{"formula": "tetragonal Cd₅Sb₂Br₄", "sg": "I4̄, #82", "xc": "HSE", "calculated E_gap [eV]": 1.57}
{"formula": "tetragonal SrTh₂N₂H₄", "sg": "I4/mmm, #139", "xc": "r²SCAN", "calculated direct band gap [eV]": 2.00}
{"formula": "cubic Cs₂LiInF₆", "sg": "Fm3̄m, #225", "xc": "HSE06, of the electrons alone, at long wavelengths", "n_max − n_min": 0.000, "refractive index n": 1.510}
{"formula": "tetragonal Tl₂PtTiS₄", "sg": "I4/mcm, #140", "xc": "GGA-PBE", "total magnetic moment per atom [μB per atom]": 0.00}
{"formula": "cubic RhIrBeSi", "sg": "F4̄3m, #216", "xc": "phonons alone in PBEsol, at 300 K", "electron mean free path at 300 K [nm]": 28.6}
{"formula": "HgIn2S2", "sg": "P-3m1", "xc": "r²SCAN+rVV10 with independent particles and HSE06's gap, at long wavelengths", "long-wavelength birefringence in the independent-particle approximation": 0.197, "index of refraction n(λ → ∞) at the independent-particle level": 2.74}
{"formula": "elpasolite Cs₂NaBiF₆", "sg": "Fm3̄m, #225", "xc": "r²SCAN", "enthalpy of formation [eV atom⁻¹]": -2.86}
{"formula": "orthorhombic Ta₂Ni₃P₃", "sg": "Amm2, #38", "xc": "GGA-PBEsol", "ω_p,min over all directions [eV]": 2.01, "max. eigenvalue of the ω_p tensor [eV]": 2.54, "root mean square Fermi velocity [10⁵ m/s]": 2.62, "ρλ [10⁻¹⁶ Ω m²]": 28.2, "product of bulk resistivity and mean free path along the most favourable axis [10⁻¹⁶ Ω m²]": 21.8, "product of bulk resistivity and mean free path along the least favourable axis [10⁻¹⁶ Ω m²]": 34.5}
{"formula": "tetragonal Sr₉In₅", "sg": "P4/mmm, #123", "xc": "GGA-PBEsol", "total magnetic moment per atom [μB per atom]": 0.00}
{"formula": "trigonal Ti₂W", "sg": "P3̄m1, #164", "xc": "r²SCAN", "volume per atom [A^3/atom]": 16.3}
{"formula": "orthorhombic Cs₂BeGeSe₄", "sg": "Fddd, #70", "xc": "r²SCAN+rVV10", "theoretical density [g/cm^3]": 4.31, "energy of cohesion [eV atom⁻¹]": 3.57}
{"formula": "pseudobrookite-type MgTi₂O₅", "measured": "band gap = 3.4 eV (pseudobrookite)", "xc": "HSE", "calculated E_gap [eV]": 4.49}
{"formula": "LaNiGe", "sg": "P213", "xc": "PBEsol, Reuss's bound at 300 K", "Reuss lower bound on the bulk modulus at T = 300 K from GGA-PBEsol [GPa]": 91.3}
{"formula": "chalcopyrite CdSnAs₂", "sg": "I4̄2d, #122", "measured": "density = 5.72 g/cm³ (chalcopyrite)", "xc": "r²SCAN+rVV10", "theoretical density [g/cm^3]": 5.66, "formation energy with respect to competing phases [meV/atom]": -52, "energy of cohesion [eV atom⁻¹]": 2.91, "density of states at the Fermi energy [per eV per atom]": 0.00}
{"formula": "monoclinic BSeBr", "sg": "P2₁/c, #14", "xc": "r²SCAN+D4", "total magnetic moment per atom [μB per atom]": 0.00}
{"formula": "tetragonal YZrBi", "sg": "I4/mmm, #139", "xc": "GGA-PBE", "total magnetic moment per atom [μB per atom]": 0.00}
{"formula": "cubic AcGaO₃", "sg": "Pm3̄m, #221", "xc": "HSE", "calculated direct band gap [eV]": 5.13, "theoretical density [g/cm^3]": 9.40}
{"formula": "rhombohedral KY(CO₃)F₂", "sg": "R3m, #160", "xc": "r²SCAN", "enthalpy of formation [eV atom⁻¹]": -2.88}
{"formula": "trigonal Rb₂TlSn₃F₉", "sg": "P3c1, #158", "xc": "r²SCAN", "volume per atom [A^3/atom]": 21.0}
{"formula": "monoclinic Na₃Cu₄Se₄", "sg": "P2/m, #10", "xc": "r²SCAN+rVV10", "total magnetic moment per atom [μB per atom]": 0.00}
{"formula": "hexagonal TaS", "sg": "P6̄m2, #187", "xc": "anisotropic Eliashberg theory in PBEsol", "T_c (aniso. Eliashberg) [K]": 8.0}
{"formula": "triclinic NaSbBr₂F₂", "sg": "P1̄, #2", "xc": "r²SCAN", "theoretical density [g/cm^3]": 4.21, "formation energy with respect to competing phases [meV/atom]": 20, "energy of cohesion [eV atom⁻¹]": 3.20}
{"formula": "cubic RaBa", "sg": "Pm3̄m, #221", "xc": "GGA-PBE", "theoretical density [g/cm^3]": 4.52, "energy of cohesion [eV atom⁻¹]": 1.60, "density of states at the Fermi energy [per eV per atom]": 1.16}
{"formula": "2H-MoSe2", "sg": "P63/mmc", "measured": "MoSe2 (P63/mmc): electron mass = 0.8 m_e (monolayer)", "xc": "r²SCAN+D4", "conduction-band density of states effective mass [m_0]": 3.35, "minimum CB to CB+1 separation ΔE_min around the CBM [eV]": 0.00, "electron effective mass in the lightest direction [m_0]": 0.54, "m*_e along the heaviest axis [m_0]": 43.51, "vertical energy gap from the conduction band edge to the next band up [eV]": 0.00, "DOS effective mass m_d* for holes [m_0]": 1.19}